Relaxed structures from a DFT study of these cases:
- an O vacancy with added 2 H near the interface of amorphous Al2O3 on amorphous SiO2
- an O vacancy near the interface of amorphous Al2O3 on amorphous SiO2

They can include metastable forms and reference structures, such as a clean host or a free molecule. Learned potentials proposed many of the starting structures, and made any amorphous part.

A periodic cell (Al52H2O147Si35), relaxed in r2SCAN:
236
Lattice="11 0 0 0 11 0 0 0 24.3453" pbc="T T T"
Al 2.424 8.341 0.097
Al 5.314 0.993 0.206
Al 2.531 2.978 0.211
O 2.887 6.308 0.211
Si 7.134 7.389 0.227
O 4.247 8.594 0.346
Si 8.952 5.141 0.425
O 1.127 1.968 0.458
O 4.06 2.183 0.637
Al 6.049 4.777 0.591
O 2.502 10.192 0.677
Al 1.052 0.195 0.764
Al 10.569 2.819 0.856
O 9.421 1.6 1.118
O 7.706 4.338 1.173
O 6.097 6.512 1.176
Al 9.837 7.755 1.215
O 8.07 8.292 1.247
O 9.592 6.028 1.665
O 1.86 7.898 1.739
Al 4.002 9.818 1.722
O 5.165 0.16 1.795
O 2.659 3.891 1.805
Al 2.405 6.192 1.958
O 5.489 4.108 2.107
Al 4.157 3.031 2.28
O 10.976 3.634 2.376
Al 8.55 1.251 2.522
O 10.478 8.587 2.546
O 0.694 10.847 2.488
O 5.667 8.528 2.786
Al 7.336 9.103 2.794
O 7.535 10.833 2.781
Al 5.436 6.776 2.886
Al 1.274 9.155 2.879
Al 7.174 4.103 3.007
O 7.154 2.267 3.141
Al 10.364 5.207 3.067
O 1.239 5.576 3.187
O 3.72 6.408 3.181
O 3.089 9.806 3.233
Al 5.961 0.875 3.287
Al 1.505 3.699 3.309
O 4.495 2.018 3.677
O 8.826 4.317 3.747
O 1.759 1.995 3.845
Al 0.421 0.877 3.884
O 9.712 1.419 3.856
O 6.413 5.647 3.931
O 8.155 8.302 4.108
O 10.016 6.424 4.293
Al 10.062 8.198 4.265
O 2.855 4.044 4.444
O 0.9 8.57 4.532
H 9.758 9.827 4.703
Al 3.888 10.265 4.719
O 5.59 10.792 4.679
Al 2.965 5.765 4.761
Al 3.232 2.33 5.018
Al 9.421 2.626 5.133
O 10.962 3.492 5.241
Al 9.069 5.332 5.358
O 0.429 0.085 5.465
O 3.494 8.801 5.646
O 3.108 0.554 5.652
O 4.354 5.708 5.815
Al 6.156 5.931 5.76
Al 7.696 8.229 5.821
O 8.379 3.756 6.049
Al 1.804 8.343 5.973
O 7.926 6.447 6.108
O 1.953 6.604 6.14
O 5.974 7.724 6.133
Al 9.668 10.715 6.112
O 7.948 9.991 6.235
Al 6.479 0.018 6.268
H 9.827 8.055 6.251
O 9.503 1.455 6.498
Al 1.694 0.187 6.63
O 6.56 1.667 6.612
O 3.538 2.968 6.715
O 10.278 5.508 6.699
Al 10.995 3.958 6.927
Al 4.627 8.495 6.935
O 6.074 4.581 7.003
Al 7.137 3.177 7.123
O 5.504 9.984 7.242
Al 4.315 4.565 7.266
O 1.659 9.527 7.377
O 1.291 1.509 7.694
O 1.541 4.26 7.651
Al 9.768 6.831 7.697
Al 1.828 5.969 7.858
O 10.042 10.598 7.917
Al 10.498 1.374 8.19
Al 2.509 2.841 8.253
O 10.132 3.158 8.296
O 3.538 5.914 8.333
O 8.718 8.141 8.425
O 0.428 6.965 8.481
O 3.95 8.747 8.576
O 8.717 5.728 8.8
O 7.371 3.325 8.932
O 4.237 3.665 8.99
Al 2.377 9.383 9.041
Al 5.653 9.632 8.989
Al 8.882 9.801 8.979
O 7.265 10.453 9.211
Al 8.996 4.05 9.322
Al 7.739 7.065 9.428
O 6.208 7.963 9.632
O 5.002 0.137 9.704
Al 5.839 3.686 9.811
O 1.922 2.751 9.935
O 2.383 10.864 9.974
O 10.803 1.065 10.05
Al 3.712 5.345 10.128
O 1.746 5.46 10.16
Al 0.664 6.878 10.26
O 1.864 8.214 10.333
O 5.616 5.321 10.388
Al 6.632 0.671 10.464
O 9.51 9.883 10.594
Al 1.534 1.254 10.771
O 8.267 1.233 10.851
O 9.803 4.152 10.867
Si 9.63 0.406 11.058
O 5.894 2.423 11.069
O 7.763 6.768 11.148
O 3.988 6.88 11.132
Al 3.994 10.842 11.113
Al 5.843 6.992 11.229
O 10.304 7.257 11.196
Al 1.502 3.963 11.271
Si 2.914 7.989 11.639
O 3.308 4.167 11.682
O 3.665 9.336 11.887
O 5.808 10.923 11.909
O 3.066 1 12.064
O 0.903 2.353 12.157
O 7.579 3.993 12.165
Si 9.042 7.069 12.159
Si 9.165 4.274 12.356
O 10.175 0.564 12.579
Si 6.424 2.977 12.562
O 0.89 4.953 12.605
O 1.979 7.379 12.787
O 6.008 7.788 12.793
O 9.243 5.729 13.039
Si 10.732 1.944 13.244
O 8.587 8.255 13.151
O 5.306 3.878 13.312
Si 3.697 4.039 13.275
O 9.682 3.14 13.354
Si 6.099 0.262 13.467
O 6.866 1.707 13.465
Si 1.625 5.982 13.577
Si 3.236 1.121 13.696
Si 7.086 8.433 13.797
O 3.099 2.706 14.001
O 3.063 5.319 14.047
O 6.905 10.041 14.103
O 4.663 0.526 14.159
O 2.151 0.219 14.467
O 0.082 1.65 14.782
O 0.657 6.402 14.78
O 7.042 7.745 15.259
Si 1.038 0.625 15.576
O 0.268 10.347 16.147
Si 10.964 6.531 16.216
O 10.311 7.998 16.445
O 9.789 5.437 16.464
O 1.749 1.372 16.793
Si 6.86 7.86 16.853
O 5.386 7.313 17.235
O 1.127 6.321 17.306
Si 10.678 9.342 17.265
O 7.085 9.437 17.301
O 8.141 1.213 17.631
O 7.786 6.745 17.574
O 1.71 3.788 17.669
Si 8.826 5.533 17.776
O 3.198 8.356 17.934
O 8.169 4.034 17.982
O 9.44 10.006 18.04
Si 1.841 2.256 18.116
Si 7.953 10.606 18.081
Si 1.853 5.273 18.274
O 3.411 5.721 18.291
Si 4.213 7.142 18.299
O 0.696 8.981 18.454
Si 7.997 2.541 18.626
O 3.28 2.001 18.821
O 9.736 6.072 19.012
Si 2.188 9.004 19.01
O 0.722 1.783 19.213
O 6.519 2.297 19.282
O 2.591 10.524 19.276
O 7.264 10.762 19.552
O 1.108 5.249 19.724
O 4.729 7.291 19.845
Si 3.309 0.806 19.918
O 9.047 2.461 19.883
O 4.811 0.431 20.243
Si 6.328 0.944 20.179
Si 10.666 5.756 20.301
O 2.336 8.113 20.36
Si 0.779 1.435 20.813
O 9.729 4.728 21.119
Si 3.681 7.54 21.066
O 2.368 1.267 21.181
O 10.952 0.128 21.252
Si 9.557 3.159 21.27
O 10.986 6.881 21.381
O 0.046 2.616 21.635
O 6.655 1.266 21.696
O 3.421 6.211 21.939
O 4.317 8.668 22.03
O 9.948 9.019 22.192
O 8.508 2.875 22.466
Si 0.032 7.889 22.63
Si 10.158 10.565 22.568
O 8.73 0.277 22.826
Si 7.71 1.522 22.878
O 1.548 8.333 22.97
O 2.534 4.055 23.246
Si 3.466 5.359 23.308
Si 5.069 9.131 23.351
O 5.133 10.702 23.441
O 6.489 8.335 23.471
O 4.993 4.891 23.62
O 8.029 6.2 23.89
O 10.982 10.605 23.935
O 10.482 7.34 24.05
O 6.828 1.756 24.215
O 10.062 4.177 24.208

A periodic cell (Al52H2O147Si35, charge +2), relaxed in r2SCAN:
236
Lattice="11 0 0 0 11 0 0 0 24.3453" pbc="T T T"
Al 2.38 8.316 0.029
Al 5.317 0.998 0.115
Al 2.469 2.905 0.138
O 2.855 6.312 0.194
Si 7.096 7.374 0.18
O 4.184 8.648 0.337
O 1.04 1.921 0.384
Si 8.905 5.132 0.405
O 4.029 2.141 0.546
Al 6.007 4.774 0.548
O 2.373 10.235 0.603
Al 0.891 0.175 0.721
Al 10.512 2.783 0.829
O 6.055 6.512 1.143
O 9.416 1.526 1.168
O 7.657 4.324 1.157
Al 9.841 7.72 1.151
O 8.071 8.284 1.179
Al 3.845 9.957 1.576
O 5.149 0.154 1.736
O 9.508 6.014 1.68
O 1.847 7.94 1.703
O 2.592 3.745 1.776
Al 2.36 6.249 1.928
O 5.429 4.093 2.061
Al 4.125 2.981 2.176
O 10.908 3.525 2.394
Al 8.475 1.26 2.533
O 10.493 8.55 2.506
O 0.628 10.857 2.494
Al 7.354 9.063 2.693
Al 1.262 9.176 2.836
Al 5.4 6.744 2.861
O 5.758 8.447 2.899
O 7.508 10.805 2.894
Al 7.111 4.093 2.97
Al 10.307 5.116 3.021
O 1.15 5.547 3.017
O 7.061 2.248 3.111
Al 5.86 0.885 3.237
Al 1.482 3.707 3.24
O 3.665 6.411 3.182
O 3.05 9.842 3.158
O 4.372 1.996 3.619
O 8.765 4.22 3.757
Al 0.319 0.884 3.863
O 6.378 5.603 3.885
O 9.59 1.375 3.95
O 1.599 2.039 3.983
O 8.334 8.442 4.023
Al 10.142 8.037 4.171
O 10.046 6.33 4.287
O 2.776 4.076 4.44
O 0.88 8.575 4.528
Al 3.808 10.295 4.654
H 7.996 10.482 4.684
O 5.489 10.876 4.686
Al 2.998 5.765 4.793
Al 3.15 2.365 5.011
Al 9.371 2.749 5.085
O 10.816 3.763 5.232
Al 9.184 5.275 5.42
O 0.243 10.943 5.42
O 2.986 0.54 5.607
O 3.529 8.837 5.623
Al 6.185 5.904 5.71
Al 7.817 8.092 5.676
O 8.024 10.424 5.678
O 4.389 5.716 5.818
O 7.947 6.378 5.984
O 6.068 7.749 6.004
Al 1.844 8.339 5.972
H 9.596 8.42 5.992
O 8.38 3.798 6.126
Al 6.36 0.176 6.215
O 1.978 6.612 6.173
Al 9.663 0.016 6.258
Al 1.585 0.166 6.593
O 9.676 1.699 6.563
O 6.563 1.755 6.68
O 3.553 2.971 6.697
O 10.293 5.618 6.816
Al 4.748 8.539 6.851
Al 10.967 4.005 6.982
O 6.098 4.647 7.046
Al 7.15 3.258 7.205
O 5.808 9.917 7.225
Al 4.345 4.578 7.292
O 1.626 9.527 7.361
O 1.557 4.261 7.639
O 1.276 1.506 7.667
Al 1.871 5.961 7.946
Al 9.85 6.721 8.04
O 9.9 10.721 7.977
Al 10.555 1.483 8.338
Al 2.538 2.841 8.252
O 10.172 3.248 8.422
O 3.592 5.919 8.354
O 8.781 8.12 8.455
O 4.016 8.849 8.455
O 0.499 6.982 8.604
O 8.675 5.693 8.912
O 7.375 3.324 8.996
O 4.267 3.645 8.984
Al 2.442 9.421 9.018
Al 5.716 9.628 9.007
Al 8.942 9.768 9.124
O 7.33 10.387 9.32
Al 8.978 4.022 9.467
Al 7.696 7.064 9.459
O 6.186 7.948 9.63
O 5.076 0.149 9.698
O 1.94 2.751 9.927
Al 5.834 3.671 9.867
O 2.455 10.896 9.957
O 10.882 1.073 10.111
O 1.813 5.464 10.142
Al 3.752 5.359 10.166
O 1.964 8.248 10.317
O 5.644 5.319 10.419
Al 0.772 6.9 10.41
Al 6.694 0.676 10.511
O 9.631 9.898 10.688
Al 1.622 1.266 10.828
O 8.343 1.25 10.827
O 9.849 4.163 10.954
Si 9.699 0.437 11.13
O 5.938 2.423 11.12
Al 4.071 10.873 11.127
O 7.773 6.816 11.178
O 4.03 6.893 11.166
O 10.306 7.273 11.181
Al 1.532 3.966 11.277
Al 5.869 6.991 11.297
O 3.341 4.167 11.683
Si 2.979 8.031 11.653
O 3.736 9.369 11.901
O 5.854 10.944 11.937
O 3.104 1.015 12.067
O 0.95 2.385 12.189
O 7.63 3.998 12.213
Si 9.062 7.114 12.186
Si 9.209 4.311 12.442
O 10.202 0.629 12.647
Si 6.464 2.994 12.616
O 0.905 5.017 12.551
O 1.961 7.399 12.72
O 6.028 7.807 12.836
O 9.262 5.784 13.077
O 8.605 8.308 13.159
Si 10.793 1.998 13.313
O 5.334 3.907 13.329
Si 3.724 4.057 13.288
O 9.754 3.202 13.444
Si 6.129 0.279 13.509
O 6.907 1.719 13.502
Si 1.635 6.011 13.568
Si 3.256 1.137 13.715
Si 7.111 8.45 13.843
O 3.122 2.725 14.005
O 3.076 5.352 14.019
O 6.92 10.055 14.145
O 4.685 0.552 14.169
O 2.163 0.22 14.448
O 0.159 1.697 14.839
O 0.664 6.421 14.758
O 7.083 7.741 15.284
Si 1.071 0.6 15.597
O 0.25 10.33 16.105
Si 10.957 6.505 16.203
O 9.771 5.417 16.414
O 10.312 7.973 16.43
O 1.816 1.276 16.831
Si 6.866 7.827 16.882
O 5.391 7.256 17.223
Si 10.67 9.326 17.238
O 1.119 6.246 17.28
O 7.063 9.399 17.348
O 8.122 1.173 17.616
O 7.796 6.711 17.591
O 1.667 3.703 17.678
Si 8.823 5.481 17.743
O 8.16 3.986 17.934
O 3.18 8.274 17.896
O 9.435 9.982 18.023
Si 7.947 10.577 18.094
Si 1.837 2.181 18.15
Si 1.853 5.2 18.247
O 3.414 5.641 18.242
Si 4.203 7.069 18.267
O 0.697 8.973 18.417
Si 7.979 2.507 18.598
O 3.265 1.981 18.891
O 9.752 5.973 18.981
Si 2.189 8.96 18.964
O 0.712 1.656 19.224
O 2.636 10.469 19.227
O 6.5 2.273 19.256
O 7.289 10.759 19.583
O 1.14 5.207 19.714
O 4.697 7.228 19.826
Si 3.311 0.738 19.931
O 9.03 2.433 19.863
Si 6.317 0.932 20.168
O 4.817 0.374 20.252
Si 10.686 5.692 20.267
O 2.306 8.084 20.327
Si 0.763 1.308 20.823
Si 3.639 7.496 21.025
O 9.788 4.668 21.131
O 2.348 1.13 21.207
Si 9.574 3.101 21.245
O 10.934 0.009 21.308
O 10.973 6.853 21.321
O 0.038 2.506 21.63
O 6.599 1.317 21.691
O 3.354 6.185 21.92
O 4.255 8.619 22.022
O 9.829 8.911 22.222
O 8.54 2.832 22.467
Si 10.976 7.816 22.591
Si 10.059 10.461 22.57
O 8.649 0.215 22.782
Si 7.692 1.508 22.839
O 1.467 8.335 22.939
O 2.457 4.05 23.241
Si 3.408 5.338 23.281
Si 5.02 9.123 23.31
O 5.083 10.694 23.393
O 6.439 8.334 23.455
O 4.931 4.865 23.599
O 7.977 6.173 23.858
O 10.482 7.199 24.02
O 10.79 10.464 24.005
O 6.85 1.732 24.214
O 10.022 4.16 24.227

A periodic cell (Al52H2O147Si35, charge +3, net moment 1 μB), relaxed in r2SCAN:
236
Lattice="11 0 0 0 11 0 0 0 24.3453" pbc="T T T"
Al 5.359 1.031 0.136
Al 2.532 2.964 0.131
Al 2.44 8.147 0.081
O 2.95 6.288 0.158
Si 7.178 7.483 0.302
O 4.165 8.742 0.342
Si 8.98 5.206 0.42
O 1.119 2.005 0.497
Al 6.058 4.873 0.48
O 4.047 2.166 0.584
Al 0.798 0.275 0.866
Al 10.592 2.889 0.897
O 2.197 10.164 0.94
O 7.693 4.379 1.064
Al 9.949 7.733 1.105
O 9.536 1.585 1.195
O 6.114 6.575 1.202
O 8.2 8.315 1.317
Al 3.824 9.999 1.619
O 5.138 0.152 1.727
O 9.628 6.056 1.71
O 2.677 3.917 1.771
O 1.986 7.805 1.765
O 5.471 4.089 1.934
Al 2.515 6.13 1.955
Al 4.174 3.009 2.203
O 0.047 3.681 2.435
O 10.719 8.539 2.392
Al 8.477 1.28 2.486
Al 1.444 9.269 2.704
O 0.604 10.943 2.652
Al 7.094 4.057 2.842
O 7.478 10.856 2.768
Al 7.556 9.119 2.864
Al 5.55 6.695 2.978
O 7.05 2.253 3.134
Al 10.315 5.166 3.136
O 3.811 6.393 3.192
O 6.102 8.296 3.24
Al 5.873 0.797 3.265
Al 1.609 3.771 3.281
O 1.339 5.611 3.311
O 3.205 9.702 3.251
O 8.755 4.245 3.504
O 4.373 1.936 3.602
O 9.568 1.577 3.885
O 6.336 5.375 3.915
Al 0.227 0.999 3.965
Al 10.363 8.115 4.048
O 1.533 2.156 4.111
O 8.804 8.913 4.128
O 3.015 4.046 4.417
O 9.998 6.446 4.38
O 0.967 8.725 4.554
Al 2.983 5.786 4.715
O 5.509 10.716 4.682
Al 9.031 3.023 4.818
Al 3.894 10.001 4.836
H 8.514 9.5 4.942
Al 3.156 2.225 4.979
O 10.395 4.003 5.404
O 0.016 0.23 5.587
O 2.905 0.335 5.581
Al 9.044 5.605 5.623
O 7.796 4.182 5.816
Al 6.339 5.374 5.755
O 3.61 8.504 5.815
O 4.47 5.847 5.89
O 7.627 6.73 5.85
Al 1.843 8.282 6.008
O 8.146 10.273 6.004
O 1.872 6.533 6.186
Al 6.468 10.831 6.189
O 8.747 2.011 6.292
Al 9.406 0.407 6.359
H 10.285 8.33 6.413
Al 1.475 0.105 6.593
O 3.316 2.883 6.645
O 6.196 1.414 6.741
Al 7.21 2.796 6.962
Al 7.257 7.986 7.018
O 6.013 9.299 7.04
Al 10.663 4.09 7.126
O 5.811 4.128 7.171
Al 4.092 4.456 7.155
O 9.844 5.672 7.214
Al 4.356 7.426 7.276
O 1.519 9.473 7.39
O 1.333 4.233 7.595
O 1.235 1.413 7.734
O 6.048 6.896 7.787
Al 1.658 5.918 8.017
O 9.809 0.112 8.075
Al 2.335 2.809 8.21
O 3.474 6.037 8.179
O 8.647 8.234 8.177
O 10.01 3.091 8.464
O 3.876 8.747 8.486
Al 9.567 6.731 8.686
O 0.355 6.963 8.718
Al 10.764 1.496 8.76
O 7.379 3.038 8.756
Al 5.551 9.599 8.814
O 3.864 3.66 8.887
Al 8.8 9.884 8.978
O 7.19 10.518 9.008
Al 2.32 9.337 9.064
Al 5.694 3.567 9.16
O 8.251 5.597 9.202
O 4.94 0.141 9.5
Al 6.662 6.496 9.535
Al 8.739 3.864 9.587
O 1.627 2.647 9.884
O 5.53 5.167 9.892
O 1.791 5.387 9.894
O 6.032 8.252 9.892
Al 3.692 5.247 10.109
O 2.376 10.791 10.056
Al 6.614 0.751 10.214
O 10.91 0.886 10.399
Al 0.636 6.719 10.539
O 1.834 8.137 10.467
O 9.392 9.845 10.617
O 8.294 1.222 10.744
O 5.815 2.477 10.668
O 9.857 7.118 10.72
O 10.144 4.13 10.852
Al 1.624 1.222 10.983
Al 4.073 10.845 11.006
Al 1.266 3.994 11.119
Si 9.555 0.329 11.212
O 4.034 6.758 11.249
O 7.211 6.805 11.311
O 7.787 3.881 11.521
O 3.12 4.103 11.537
Al 5.633 7.873 11.573
O 4.026 9.171 11.59
O 5.86 0.028 11.738
Si 2.983 7.96 11.65
Si 8.698 7.075 11.945
O 3.119 0.926 12.076
Si 6.402 3.142 12.072
O 0.921 5.654 12.123
Si 9.242 4.285 12.237
O 0.914 2.451 12.291
O 10.027 0.626 12.735
O 5.363 4.181 12.769
O 9.112 5.76 12.815
O 2.21 7.694 13.027
O 8.593 8.306 12.981
O 6.785 1.986 13.131
Si 3.746 4.099 13.054
O 5.962 8.307 13.184
Si 6.242 0.448 13.283
Si 10.696 1.995 13.34
O 9.66 3.238 13.353
Si 1.66 6.22 13.504
Si 3.403 1.15 13.713
O 2.965 5.294 13.831
O 3.444 2.752 13.894
Si 7.306 8.779 13.913
O 7.301 10.434 13.931
O 4.825 0.482 14.063
O 2.256 0.376 14.503
O 0.585 6.368 14.655
O 0.125 1.738 14.849
O 7.399 8.147 15.376
Si 1.12 0.715 15.63
O 0.363 10.402 16.115
Si 10.986 6.577 16.162
O 9.788 5.522 16.427
O 10.408 8.07 16.385
O 1.828 1.428 16.851
Si 6.99 8.038 16.946
O 5.497 7.436 17.146
O 1.212 6.332 17.159
Si 10.764 9.4 17.245
O 7.109 9.579 17.5
O 7.88 6.875 17.632
O 8.237 1.313 17.688
O 1.758 3.827 17.667
Si 8.87 5.608 17.78
O 3.282 8.413 17.885
O 8.189 4.126 17.975
O 9.531 10.079 18.016
O 3.516 5.78 18.122
Si 1.9 2.319 18.181
Si 1.957 5.338 18.181
Si 4.312 7.201 18.203
Si 8.068 10.729 18.188
O 0.786 9.014 18.419
Si 8.05 2.65 18.659
O 3.336 2.098 18.896
O 9.831 6.059 19.001
Si 2.284 9.075 18.965
O 2.674 10.604 19.198
O 0.776 1.824 19.265
O 6.571 2.395 19.305
O 1.262 5.388 19.653
O 7.447 10.925 19.691
O 4.799 7.288 19.769
Si 3.389 0.844 19.926
O 9.106 2.599 19.912
O 4.899 0.457 20.218
Si 6.39 1.055 20.219
Si 10.808 5.808 20.262
O 2.452 8.228 20.34
Si 0.838 1.401 20.849
Si 3.765 7.551 20.994
O 2.431 1.226 21.21
O 9.981 4.771 21.183
O 0.025 0.071 21.274
Si 9.662 3.218 21.311
O 0.094 7.006 21.272
O 0.089 2.546 21.714
O 6.604 1.452 21.753
O 3.391 6.229 21.85
O 4.462 8.576 22.035
O 9.918 9.004 22.262
O 8.577 2.961 22.501
Si 0.079 7.91 22.584
Si 10.137 10.569 22.552
O 8.726 0.337 22.715
Si 7.751 1.608 22.863
O 1.57 8.41 22.984
O 2.574 4.056 23.19
Si 3.5 5.362 23.196
Si 5.067 9.202 23.35
O 5.021 10.778 23.373
O 5.044 4.961 23.489
O 6.52 8.521 23.652
O 8.072 6.319 23.925
O 10.59 7.21 23.978
O 10.857 10.612 23.985
O 6.925 1.727 24.268
O 10.104 4.231 24.255

A periodic cell (Al52H2O147Si35, charge +3, net moment 1 μB), relaxed in r2SCAN:
236
Lattice="11 0 0 0 11 0 0 0 24.3453" pbc="T T T"
Al 5.34 1.033 0.121
Al 2.51 2.962 0.119
O 2.944 6.278 0.145
Al 2.433 8.124 0.062
Si 7.162 7.463 0.25
O 4.144 8.753 0.318
Si 8.971 5.198 0.399
O 1.102 2.002 0.495
Al 6.048 4.851 0.45
O 4.027 2.167 0.566
Al 0.763 0.277 0.873
Al 10.58 2.887 0.901
O 7.683 4.369 1.039
O 2.169 10.173 0.953
Al 9.937 7.724 1.062
O 9.537 1.573 1.207
O 6.102 6.559 1.16
O 8.187 8.311 1.251
Al 3.801 9.994 1.612
O 5.107 0.155 1.71
O 9.605 6.057 1.691
O 2.66 3.923 1.761
O 2.002 7.805 1.755
O 5.459 4.08 1.908
Al 2.501 6.122 1.948
Al 4.157 3.011 2.185
O 10.732 8.519 2.342
O 0.032 3.679 2.434
Al 8.467 1.285 2.494
Al 1.433 9.271 2.683
O 0.57 10.937 2.66
O 7.45 10.865 2.719
Al 7.086 4.054 2.819
Al 7.516 9.128 2.769
Al 5.533 6.69 2.938
O 7.034 2.253 3.121
Al 10.298 5.175 3.127
Al 5.851 0.806 3.241
O 3.798 6.385 3.184
O 6.071 8.304 3.164
Al 1.593 3.78 3.276
O 1.307 5.618 3.291
O 3.182 9.701 3.25
O 8.748 4.237 3.474
O 4.356 1.948 3.589
O 9.551 1.583 3.905
O 6.324 5.378 3.876
Al 0.218 1.008 3.967
Al 10.344 8.114 3.991
O 8.796 8.95 4.005
O 1.525 2.163 4.104
O 2.993 4.057 4.413
O 9.956 6.467 4.37
O 0.914 8.722 4.567
Al 2.987 5.791 4.722
H 8.559 9.66 4.688
O 5.486 10.724 4.656
Al 9.026 3.047 4.815
Al 3.879 10.006 4.828
Al 3.148 2.24 4.976
O 10.38 4.051 5.397
O 0.037 0.257 5.597
O 2.909 0.347 5.584
Al 9.039 5.605 5.632
Al 6.324 5.349 5.713
O 7.77 4.16 5.767
O 3.608 8.506 5.808
O 8.157 10.527 5.766
O 4.473 5.838 5.884
O 7.592 6.669 5.866
Al 1.836 8.283 5.998
Al 6.453 10.872 6.146
O 1.868 6.534 6.178
H 8.487 9.09 6.273
Al 9.452 0.493 6.377
O 8.825 2.101 6.36
Al 1.489 0.109 6.605
O 3.314 2.898 6.646
O 6.215 1.454 6.7
Al 7.225 2.825 6.972
Al 7.291 7.955 7.033
O 6.094 9.348 7.033
Al 10.635 4.076 7.137
O 5.825 4.15 7.185
Al 4.104 4.463 7.167
O 9.815 5.66 7.235
Al 4.358 7.431 7.285
O 1.523 9.471 7.388
O 1.313 4.229 7.597
O 1.235 1.411 7.751
O 6.037 6.935 7.816
Al 1.652 5.912 8.017
O 9.805 0.088 8.082
Al 2.333 2.82 8.217
O 3.468 6.047 8.172
O 8.605 8.18 8.332
O 10.023 3.087 8.512
O 3.903 8.776 8.469
Al 9.565 6.7 8.734
O 0.351 6.947 8.728
Al 10.764 1.484 8.782
O 7.377 3.029 8.772
Al 5.589 9.62 8.806
O 3.871 3.672 8.891
Al 8.808 9.856 9.037
O 7.221 10.541 9.028
Al 2.343 9.348 9.058
Al 5.702 3.586 9.177
O 8.25 5.568 9.245
O 4.967 0.162 9.499
Al 6.675 6.522 9.55
Al 8.739 3.841 9.63
O 1.643 2.653 9.896
O 5.534 5.188 9.902
O 1.805 5.389 9.9
O 6.035 8.283 9.915
Al 3.699 5.259 10.124
O 2.399 10.802 10.051
Al 6.637 0.776 10.221
O 10.929 0.877 10.418
Al 0.653 6.723 10.546
O 1.85 8.146 10.459
O 5.825 2.496 10.69
O 9.877 7.115 10.749
O 9.395 9.858 10.675
O 8.322 1.255 10.752
O 10.159 4.134 10.883
Al 1.644 1.228 10.989
Al 4.096 10.857 11.002
Al 1.276 3.999 11.13
Si 9.568 0.35 11.242
O 4.04 6.773 11.259
O 7.223 6.827 11.324
O 7.803 3.886 11.547
O 3.134 4.113 11.55
Al 5.64 7.895 11.586
O 4.031 9.189 11.603
O 5.881 0.043 11.742
Si 2.99 7.976 11.655
Si 8.709 7.086 11.965
O 3.138 0.936 12.075
Si 6.412 3.155 12.095
O 0.938 5.659 12.129
O 0.93 2.459 12.303
Si 9.257 4.3 12.263
O 10.036 0.652 12.763
O 5.375 4.195 12.791
O 9.114 5.772 12.841
O 2.211 7.706 13.027
O 8.603 8.316 13.002
O 6.796 1.995 13.15
Si 3.757 4.109 13.067
O 5.968 8.323 13.199
Si 6.253 0.456 13.293
Si 10.716 2.017 13.361
O 9.682 3.26 13.385
Si 1.671 6.229 13.509
Si 3.414 1.157 13.713
O 2.977 5.307 13.842
O 3.453 2.759 13.902
Si 7.314 8.789 13.927
O 7.312 10.444 13.946
O 4.834 0.487 14.068
O 2.264 0.379 14.497
O 0.591 6.371 14.656
O 0.152 1.762 14.869
O 7.403 8.153 15.388
Si 1.133 0.714 15.631
O 0.358 10.405 16.098
Si 10.978 6.574 16.157
O 9.773 5.526 16.412
O 10.405 8.07 16.376
O 1.85 1.401 16.862
Si 6.982 8.036 16.952
O 5.491 7.425 17.14
O 1.195 6.318 17.164
Si 10.756 9.405 17.227
O 7.092 9.575 17.513
O 7.874 6.874 17.64
O 8.225 1.312 17.681
O 1.746 3.809 17.665
Si 8.859 5.601 17.769
O 3.267 8.398 17.866
O 8.173 4.122 17.956
O 9.519 10.08 17.997
O 3.506 5.766 18.109
Si 1.898 2.303 18.186
Si 1.947 5.322 18.176
Si 4.3 7.189 18.19
Si 8.057 10.728 18.184
O 0.777 9.026 18.404
Si 8.038 2.65 18.649
O 3.329 2.096 18.914
Si 2.276 9.068 18.947
O 9.826 6.032 18.992
O 2.685 10.591 19.189
O 0.769 1.798 19.262
O 6.559 2.394 19.296
O 1.26 5.372 19.652
O 7.447 10.93 19.691
O 4.783 7.281 19.758
Si 3.384 0.83 19.93
O 9.096 2.609 19.902
O 4.897 0.45 20.221
Si 6.384 1.056 20.214
Si 10.805 5.797 20.253
O 2.429 8.212 20.318
Si 0.826 1.378 20.846
Si 3.744 7.546 20.977
O 2.417 1.196 21.212
O 9.987 4.766 21.19
O 0.08 7.015 21.241
O 0.004 0.054 21.276
Si 9.658 3.213 21.305
O 6.596 1.464 21.745
O 0.081 2.53 21.705
O 3.377 6.226 21.84
O 4.423 8.589 22.012
O 9.895 8.99 22.273
O 8.575 2.955 22.496
Si 0.067 7.899 22.567
Si 10.116 10.558 22.555
O 8.706 0.33 22.717
Si 7.739 1.608 22.858
O 1.553 8.405 22.975
O 2.55 4.051 23.175
Si 3.486 5.351 23.18
Si 5.047 9.204 23.323
O 5.027 10.78 23.35
O 5.028 4.939 23.462
O 6.492 8.495 23.604
O 8.064 6.299 23.887
O 10.587 7.171 23.95
O 10.834 10.6 23.989
O 10.1 4.221 24.248
O 6.907 1.735 24.26
